Computed values

Q: What does r²SCAN give for orthorhombic Ga2O3 in No. 62 (face: (2 1 0))?
A: The relative area of the {210} form in the equilibrium morphology is 49 %.